First-principles data

Within PBEsol, CoZr$_{3}$Ge$_{2}$ (Pnma) is found to have a DOS within ~0.4 eV of E$_{F}$ of 0.729 states/eV per atom, a Voigt–Reuss–Hill shear modulus of 68.91 GPa, a modulus of elasticity (Hill average) of 177.2 GPa, a ν$_{H}$ of 0.286, a longitudinal wave speed c$_{L}$ in a polycrystal of 5.565 km s⁻¹ and a v$_{t}$ (polycrystal) of 3.049 km s⁻¹.
Within HSE06, the (100) surface of Co2PtSi2 (P4/mbm) (16.5 Å film) (remark: doubtful: a missing or small moment may come from starting with too little spin, or none) is found to have a DOS within ~0.2 eV of E$_{F}$ of 0.458 states/eV per atom.
The (010) surface of CuBSSe (Cc) (10.8 Å film) was studied in HISS, where its conduction band minimum below the vacuum level equals 3.58 eV.
A Nb-on-Sb substitution (site 2 of 2) in hexagonal GeSb$_{4}$Te$_{7}$ (1 in every 16 substituted) was studied in r2SCAN+rVV10, where its net magnetic moment of the simulation cell (spin only) equals 2 μB and its maximum local spin moment equals 1.543 μB.
Within HSE06, IrV$_{2}$Ti (110) (Ama2) (slab thickness = 9.8 Å) (remark: doubtful: it includes the strain energy of another functional's geometry) is found to have a surface energy per unit area of 3.13 J/m2.
Within PBEsol+DMFT, PdPtCu2O4 (P2/m) is found to have a largest long-lived d-shell local moment in the paramagnetic state of 0.562 μB, a largest instantaneous d-shell magnetic moment of 0.972 μB and a m*/m$_{band}$ of 2.062.
A free-standing 2D crystal of Ta$_{2}$Hf$_{2}$S$_{3}$Se$_{5}$ (Pm) (layer count 2) was studied in rev-vdW-DF2, where its DOS within ~0.2 eV of E$_{F}$ equals 0.411 states/eV per atom.
Nb substituting for Ta (site 1 of 2) in Ta3AlB8 (P6/mmm) (1 in 12) was studied in MS0, where its DOS within ~0.4 eV of E$_{F}$ equals 0.238 states/eV per atom.
A Mo-on-Mn substitution in MnZrGe$_{2}$ (P4/nmm) (1 in every 8 substituted) was studied in PET-OMat-S (machine-learned potential), where its substitution energy equals 0.63 eV.
Within PET-OMat-S (machine-learned potential), a neutral missing B atom in CsB$_{3}$H$_{3}$ (Fm$\bar{3}$m) (28-atom supercell, elemental reference states) is found to have a formation energy E$_{f}$ of 2.64 eV.
Rh substituting for Pt (site 1 of 2) in VPt3S8 (P-3m1) (1 in 9) was studied in r2SCAN+D3(BJ), where its lattice parameter along the a axis equals 3.508 Å, its cell parameter along the c axis equals 20.13 Å, its mean dopant–neighbour distance over the 6 closest atoms equals 2.356 Å and its volume change per atom equals -2.881 %.
A Mo-on-Au substitution in L12-ordered CuAu$_{3}$ (1 in every 24 substituted) was studied in HSE06 (remark: doubtful: it includes the strain energy of another functional's geometry), where its substitution energy equals 1.52 eV.
CuNiY (Pmma) was studied in MACE-MPA-0 (machine-learned potential), where its formation energy per atom equals -0.32 eV/atom.
A neutral missing Rh atom (next to 12 Rh) in AlRh$_{7}$ (Fm$\bar{3}$m) (calculated in a cell of 32 atoms) was studied in r2SCAN, where its DOS within ~0.4 eV of E$_{F}$ equals 0.967 states/eV per atom.
Within MACE-MPA-0 (machine-learned potential), a neutral missing W atom (site 2 of 3) in W$_{3}$HfN$_{2}$ (P4mm) (24-atom supercell, elemental reference states) is found to have a formation energy E$_{f}$ of 1.13 eV.
ordered Sn$_{0.5}$Ge$_{0.5}$ (P6$_{3}$/mmc) was studied in r2SCAN, where its mean atomic volume equals 28.8 Å3/atom.
A Cl-on-N substitution in AuMg$_{3}$N (Pm$\bar{3}$m) (1 in every 8 substituted) was studied in PBEsol (remark: doubtful), where its DOS within ~0.4 eV of E$_{F}$ equals 0.312 states/eV per atom.
Al$_{3}$Cu$_{2}$ (P$\bar{3}$m1) was studied in PBEsol, where its DOS within ~0.4 eV of E$_{F}$ equals 0.272 states/eV per atom.
A F-on-S substitution in 2H-NbS$_{2}$ (1 in every 16 substituted) was studied in r2SCAN+SOC (remark: doubtful: it includes the strain energy of another functional's geometry), where its substitution energy equals -2.40 eV.
Within LDA, Mg4Se3S (R3m) is found to have a calculated band gap E$_{g}$ of 2.52 eV.
Within r2SCAN, VCrFe2 (F-43m) (remark: doubtful) is found to have a DOS within ~0.4 eV of E$_{F}$ of 0.846 states/eV per atom, a spin polarisation near the Fermi level of 53.79 %, a Voigt–Reuss–Hill shear modulus of 112.6 GPa, a modulus of elasticity (Hill average) of 274.4 GPa, an elastic stiffness constant C$_{11}$ of 301.8 GPa and an elastic stiffness constant C$_{12}$ of 92.93 GPa.
A Sb-on-Te substitution (site 2 of 2) in Pt$_{2}$S$_{2}$SeTe (P3m1) (1 in every 6 substituted) was studied in HSE06+D3(BJ) (remark: doubtful: it relaxed to a cell whose proportions differ from the given one's by over 8%), where its substitution energy equals -0.19 eV.
Within r2SCAN, Al$_{5}$Ga$_{2}$Sb$_{7}$ (I$\bar{4}$m2) is found to have a lattice parameter along the a axis of 4.367 Å and a cell parameter along the c axis of 43.12 Å.
Within PET-OMAD-S (machine-learned potential), neutral H in an interstitial position in Sn$_{8}$La$_{2}$Mg (P4/mmm) (33-atom supercell, elemental reference states) is found to have a formation energy E$_{f}$ of 0.29 eV.
Cd$_{2}$BeO$_{3}$ (110) (Cmc2$_{1}$) (slab thickness = 15.0 Å) was studied in PBEsol, where its E$_{vac}$ − E$_{VBM}$ equals 5.54 eV.
Within r2SCAN+D3(BJ), Nb$_{2}$PdS$_{6}$ (C2/m) is found to have a DOS within ~0.2 eV of E$_{F}$ of 0.135 states/eV per atom.
HfS3 (P21/m) was studied in PET-MAD-S 1.6+D3(BJ) (machine-learned potential), where its Voigt–Reuss–Hill shear modulus equals 27.46 GPa, its modulus of elasticity (Hill average) equals 66.97 GPa and its ν$_{H}$ equals 0.220.
Cd substituting for Fe in FeCo2Ga (Fm-3m) (1 in 8) was studied in r2SCAN+rVV10, where its DOS within ~0.4 eV of E$_{F}$ equals 0.531 states/eV per atom, its spin polarisation near the Fermi level equals -30.18 %, its net magnetic moment of the simulation cell (spin only) equals 38.11 μB and its maximum local spin moment equals 2.982 μB.
Within HSE06, the (110) surface of TaPt (P4/nmm) (14.2 Å film) is found to have a calculated band gap E$_{g}$ of 0.00 eV. When bulk TaPt (phase not stated) is measured, the band gap is 0 eV (a metal, no gap).
Within PBEsol, NiSn$_{2}$F$_{6}$ (10$\bar{1}$0) (P$\bar{3}$) (slab thickness = 5.1 Å) is found to have a total magnetic moment per atom of 0.22 μB per atom.
Within HSE06, a Pb-on-Sn substitution in SnSrGeO$_{5}$ (C2/c) (1 in every 4 substituted) is found to have a calculated widest band gap in the vicinity of the Fermi level of 3.823 eV and a calculated energy separation between the highest filled and lowest empty states of 3.823 eV.
A Cl-on-N substitution in epsilon-TaN (P$\bar{6}$2m) (1 in every 18 substituted) was studied in M06-SX, where its DOS within ~0.4 eV of E$_{F}$ equals 0.135 states/eV per atom.